First-principles data

Formula; Symmetry; System; Functional; Result; experimental value
silica (SiO₂); Cc, #9; -; DD-RSH-CAM; theoretical band gap 11.07 eV; SiO2 (quartz, P3121): band gap = 9.0 eV (approximate)
In₂Sc₂O; R-3m, #166; -; DFT-r2SCAN; formation energy from the elements -1.45 eV per atom; -
beta-tellurium trioxide; -; +2.4% (0001) biaxial strain; PBEsol on HSE06 bands + spin-orbit coupling; "spherically averaged electron mobility μn (300 K) 82.50 cm² V⁻¹ s⁻¹; mean mobility of electrons parallel to the strained plane at T = 300 K 74.26 cm² V⁻¹ s⁻¹; electron mobility μe normal to the strain plane at 300 K 98.98 cm² V⁻¹ s⁻¹"; -
WMo₃O₁₂; Cm, #8; +1.2% (001) biaxial strain; DFT-r2SCAN; "strain energy per atom 1.577 meV atom⁻¹; average in-plane stress (tensile positive) 1.335 GPa"; -
AuSr₂P; R3m, #160; -; WC; V/N 30.0 A^3/atom; -
Mg₄Hg₂S₃Se₃; P3m1, #156; -; DFT-HSE06; "mass per unit volume 4.505 g/cm^3; mean nearest-neighbour (NN) spacing 2.506 Å; lattice constant a 4.180 Å; lattice parameter c 20.26 Å; ⟨d⟩ from the Mg site to its 4 NNs 2.532 Å"; -
RhLa₂; R-3m, #166; -; vdW-DF3-opt2; V/N 30.6 A^3/atom; -
Rh4SiP; R-3m; -; DFT-r2SCAN; "lattice constant a 3.923 Å; lattice parameter c 19.12 Å; mass per unit volume 9.204 g/cm^3; mean nearest-neighbour (NN) spacing 2.374 Å"; -